According to r2SCAN with semicore states, an O atom (bonded to 2 Ga and 1 Zn at 1.83 to 2.01 Å) (the lower in coupling of 2 such) in amorphous GaZnO_x (Ga/Zn = 2/1) (melt-quench model no. 8, without defects) (remark: such values missed their lab check; a learned potential made the glass) has a quadrupole coupling C_Q of ¹⁷O of 5.01 MHz. At the LAK on r2SCAN geometries level, a Zn atom (bonded to 4 O; 3.77 Å from the defect) at interstitial H (charge -1; as H on metal; nearest metals In at 1.7 Å, Ga at 1.8 Å, Ga at 2.5 Å, Zn at 3.1 Å and Ga at 3.4 Å) in a-InGaZnO (In:Ga:Zn = 1:2:1) (remark: such values missed their lab check; a learned potential made the glass; usually not the lowest form at this charge; includes a lasting rearrangement of the glass) shows a quadrupole coupling C_Q of ⁶⁷Zn of 25.7 MHz. According to optB88-vdW//rev-vdW-DF2, the reaction Ru(acac)3* → Ru(acac)2* + acac* on Al-terminated RuAl(100) precovered with 2.5 CH3 per nm² (1.61 nm² cell, acac: acetylacetonate) (remark: the same calculation in rev-vdW-DF2 missed its lab check on clean surfaces' barriers; DFT didn't follow the whole path) has an activation barrier from the adsorbed reactant of 0.16 eV. At the LAK on r2SCAN geometries level, an O vacancy holding one H (charge 0; as H on metal; the missing O was bonded to 1 Ga and 3 Zn; nearest metals Zn at 1.7 Å, Zn at 2.0 Å, Zn at 2.1 Å, Ga at 2.2 Å and Zn at 3.3 Å) in amorphous Ga-Zn oxide (Ga:Zn = 1:2) (remark: not checked against measurements; a learned potential made the glass; this form is never the stable one in HSE06) shows a standard deviation of the whole ESR pattern from In, Ga and H hyperfine splittings of 23.4 mT, a standard deviation of the whole ESR pattern from In, Ga and H hyperfine splittings (without the nucleus that adds most) of 2.4 mT and a participation ratio of the spin (as a share of a cell of about 160 atoms) of 0.073. At the r2SCAN on r2SCAN+rVV10 geometries level, reacted SiMe3Cl (split into C3H9FSi (with F from the slab, with no bond to the surface) and Cl (on Zn)) on fluorinated wurtzite ZnO(0001), with 5.6 bridging F per nm² (coverage 0.92 per nm²) (remark: the slab has an unscreened polarization field; other products may be lower) shows a shift of the vacuum level by the adsorbate (relative to the adsorbate-free surface) of -0.76 eV. According to transition-state theory with Eckart tunneling on PBE0-D3(BJ)//ωB97X-D3(BJ), the gas-phase abstraction Sc(N(CH3)2)3 + NH2 → Sc(CH3NCH2)(N(CH3)2)2 + NH3 (remark: not checked against measurements; in ωB97M-V at 300 °C it's limited by collisions, so only an upper bound; overstated, as the saddle lies below the reactants) has a log10 of the rate constant in cm³ molecule⁻¹ s⁻¹ (100 °C, high-pressure limit) of -9.2, a log10 of the rate constant in cm³ molecule⁻¹ s⁻¹ (200 °C, high-pressure limit) of -9.2, a log10 of the rate constant in cm³ molecule⁻¹ s⁻¹ (300 °C, high-pressure limit) of -9.1 and a log10 of the rate constant in cm³ molecule⁻¹ s⁻¹ (400 °C, high-pressure limit) of -9.1. At the HSE06 ΔSCF on r2SCAN geometries level, a pair made of phosphorus incorporated on the silicon sublattice and a hydrogen interstitial defect in zircon-type ZrSiO4 (charge 0, atom: Zr with 8 O at 2.12 to 2.30 Å, 3.1 Å from the defect) (remark: such values missed their lab check, which had only other elements) shows a core-level Zr 3d binding-energy shift (relative to the perfect crystal) of -0.30 eV. According to DD-PBE0 on HSE06 geometries, lithium incorporated on the gallium sublattice in beta-Ga2O3 (charge -1, spin 1/2, on the Ga site with 4 O at a mean 1.84 Å, about Cs symmetry, nucleus: Li with 4 O at 1.83 to 2.03 Å, part of the defect, 2.03 Å from the atom with the most spin) has an isotropic ⁷Li hyperfine coupling a of -2.56 MHz, an axial ⁷Li hyperfine coupling b (A∥ = a + 2b) of 3.00 MHz, a quadrupole coupling eQVzz/h of ⁷Li of -0.17 MHz and a net spin on the atom (in its Voronoi cell) of -0.001 electrons. According to DFT-PBEsol, the band of the C-C stretch of CH bonded to two C and Pt (the 2nd highest in wavenumber of 3 such; one mode per cell) at the reacting site after the step Pt(MeCp)Me3 → C9H15Pt* + H* (Pt(MeCp)Me3 dissociates at a C-H bond of the ring's methyl) on Ir(111) (clean) (in-plane cell area of 1.0 nm²) (remark: not checked against measurements; the product may have lower forms) has an infrared intensity (per cell, field normal to the surface) of 3.1 km/mol. At the RPBE on rescaled r2SCAN geometries level, the Mo-O pair (Mo on Al's site and interstitial O) in Al (Fm-3m) (supercell with 108 lattice sites) (remark: not checked against measurements; may not be converged with the k-mesh; only an order of magnitude, with no vibrational entropy) shows a log10 of the equilibrium pairing constant (the pairs' concentration over the product of the lone atoms', all per host atom, in dilute solution at 100 °C) of 1.6 and a log10 of the equilibrium pairing constant (the pairs' concentration over the product of the lone atoms', all per host atom, in dilute solution at 400 °C) of 1.4. According to hybrid DFT (HSE06), a pair made of aluminum incorporated on the hafnium sublattice and tantalum incorporated on the hafnium sublattice in ordered Hf0.5Zr0.5O2 (Pc) (polar orthorhombic phase, Hf and Zr in alternate (001) planes, charge +1, spin 1/2, about C1 symmetry, nucleus: O with 1 Al at 1.96 Å, 1 Hf at 2.05 Å and 1 Zr at 2.19 Å, 2.41 Å from the atom with the most spin) has a principal ¹⁷O hyperfine value (smallest in size) of -5.37 MHz, a principal ¹⁷O hyperfine value (middle in size) of -5.93 MHz, a principal ¹⁷O hyperfine value (largest in size) of -78.6 MHz and a core-polarization part of the isotropic ¹⁷O hyperfine coupling of 20.6 MHz. According to rev-vdW-DF2, the transfer of one H atom from adsorbed Cp to the Si-terminated Mo5Si3(110) surface to leave adsorbed cyclo[CCHCHCHCH] has a C-H distance in the transition state (breaking bond) of 1.70 Å, a magnitude of the transition state's imaginary frequency (rigid slab) of 859 cm-1, a net Bader charge on the adsorbate in the transition state of -1.09 e and a zero-point correction to the forward barrier of -0.15 eV. At the PBEsol on HSE06 geometries level, Nb on Hf's site next to a vacancy of O in monoclinic HfO2 (P21/c) (charge +2, spin 1/2, on the O site with 3 Hf at a mean 2.08 Å, about C1 symmetry, nucleus: Nb with 6 O at 1.92 to 2.24 Å, part of the defect and with the most spin) (remark: transition-metal guests' couplings missed their lab check; much of the isotropic part may be the PAW potential's error; the PAW potential put a test molecule's isotropic part far off; the orbital term is left out, and may be large) shows an isotropic ⁹³Nb hyperfine coupling a of 192 MHz. At the r2SCAN on r2SCAN+rVV10 geometries level, a surface O atom (bonded to 2 Zr, and to Zr of the adsorbate; 0.4 Å below the adsorbate-free surface's top heavy atom) beside the adsorbed product of the step (O)2Zr(NEtMe)2* + H2O → (O)2Zr(NEtMe)(OH)* + HNEtMe (earlier: Zr(NEtMe)4 binds at O-H and loses NEtMe as HNEtMe, then the grafted group loses NEtMe as HNEtMe to another O-H) on hydroxylated m-ZrO2(-111) at a bridging OH coverage of 4.5 nm⁻² (θ = 0.75 nm⁻²) (remark: the product may have lower forms) shows a Bader charge of O (ground state) of -1.29 e and a Bader charge of O (with the core hole, counting its charge) of -0.80 e. At the r2SCAN+rVV10 level, Si2Cl6 adsorbed on bare θ-TaN(0001), ending in Ta (coverage 1.12 per nm², intact) (remark: this method missed its lab check; the surface is metastable, as it has a lower form; at best metastable, as a reacted form is lower in r2SCAN+rVV10) shows an adsorption energy (negative if bound) of -0.87 eV. According to DFT (r2SCAN), interstitial B in BN (F-43m) (charge +1, D2d symmetry, local vibrational mode: the highest of 2, mainly a stretch of B-B) has an isotope shift of the harmonic wavenumber (¹⁰B in place of ¹¹B at the defect's B) of 41.7 cm-1 and an isotope shift of the harmonic wavenumber (¹⁰B in place of ¹¹B at a B 1.42 Å from the defect's B) of 41.6 cm-1. According to r2SCAN+rVV10, an antiparallel bilayer of CdI2-type PbCl2 with its upper layer shifted 1/6 of the cell's long diagonal from AbC CbA stacking (sites lettered from the bottom, anions in capitals, AbC AcB is at 1/3) (remark: not checked against measurements) has an energy relative to AbC AcB stacking of 69.37 meV per unit cell, an interlayer spacing between the facing atomic planes of 3.343 Å and an electrostatic potential step (vacuum above minus below) of -11.2 mV. At the binary-encounter-Bethe (BEB) theory on G0W0 levels//ωB97X-D3(BJ) level, gaseous SiMe2(NEt2) (name: (diethylamido)dimethylsilicon) (remark: this method missed its lab check) shows a peak total electron-impact ionization cross section of 24.7 Å². At the r2SCAN+rVV10 level, a free-standing rutile (P42/mnm) TiO2(110) slab with 6 cation layers ((2×1) surface supercell, unpassivated, 2 Al_Ti + 1 V_O per 38 Å², dopants in the top cation layer) (remark: not checked against measurements) shows a mean effective coordination number of Al of 3.9, a mean bond length of Al of 1.794 Å, a mean Bader charge of Al of 2.48 e, a shortest distance from Al to Al of 2.57 Å, a shortest distance from Al to O vacancy of 2.26 Å and a mean change in the bond vectors far from the dopants of 0.01 Å. According to r2SCAN+rVV10, a loss peak (mostly the umbrella of CH3 bonded to Si) in the infrared difference spectrum (after less before, reacting groups only, field normal to the surface, 20 cm-1 line width) of the step O-SiMe3* + Al2Me6 → O-Al2Me5* + SiMe4 (earlier: SiMe3(NMe2) binds at O-H and loses NMe2 as HNMe2) on hydroxylated α-Al2O3(0001), with 15.3 bridging OH per nm² (1.4 nm² cell) (remark: such values missed their lab check in r2SCAN+rVV10; the product may have lower forms) has a harmonic wavenumber of 1256 cm-1. At the DFT (r2SCAN) level, Mg in place of Al at the Σ = 5 (310) symmetric tilt grain boundary (tilt axis [001]) in θ-CuAl2 (one impurity atom per 0.91 nm²) (remark: not checked against measurements) shows a segregation energy from a substitutional site in bulk CuAl2 (negative if bound) (most stable site) of -0.41 eV. At the PBEsol (partly with r2SCAN force constants) + T-matrix and Boltzmann transport level, a carbon interstitial defect in zinc-blende GaP (F-43m) (defect charge +1, spin moment 1 μ_B, phonon-electron scattering not included) (remark: the same calculation in r2SCAN missed its lab check on dopants that give free carriers; the defect's scattering is probably a little low; leaves out scattering by the defect's spin or reorientation; from a small supercell, whose images affect the defect strongly) shows a lattice thermal conductivity at 300 K (1e17 defects/cm³) of 96.0 W/(m K), a lattice thermal conductivity at 300 K (1e18 defects/cm³) of 89.5 W/(m K), a lattice thermal conductivity at 300 K (1e19 defects/cm³) of 64.5 W/(m K), a lattice thermal conductivity at 300 K (1e20 defects/cm³) of 31.9 W/(m K) and a lattice thermal conductivity at 300 K (1e21 defects/cm³) of 13.0 W/(m K). At the r2SCAN ΔSCF on HSE06 geometries level, a Hf atom (bonded to 6 O at 2.04 to 2.20 Å; 2.4 Å from the defect's centre; 1.3 Å into the amorphous HfO2 from the interface) at an O vacancy (charge 0; 0.7 Å into the amorphous In3GaZn2O8 from the interface) in a stack of bilayer of a-HfO2 on top of a-In3GaZn2O8 (remark: atoms' shifts narrowly missed their lab check; one small model of the interface; the frozen core made Hf's shifts 21% too large in test molecules) shows a core-level Hf 4f binding-energy shift (relative to the mean line inside the amorphous HfO2 without the defect) of -0.16 eV. At the r2SCAN with semicore states level, an O atom (bonded to 4 In at 2.10 to 2.31 Å) (the higher in coupling of 2 such) in In2O3 in the amorphous state (melt-quench model no. 5, without defects) (remark: such values missed their lab check; a learned potential made the glass) shows a quadrupole coupling C_Q of ¹⁷O of 3.54 MHz.